Simulation summary

crystal & symmetry & method & S$_1$–T$_1$ exciton energy gap [meV] & lowest singlet exciton binding energy from the Bethe–Salpeter equation [eV] & splitting between the lowest singlet and the lowest bright exciton [meV] \\
\hline
InMg$_2$RbCl$_6$ & P6$_3$/mmc, no. 194 & the Bethe-Salpeter equation (on r2SCAN's bands) & 1236.5 & 0.893 & 0.000 \\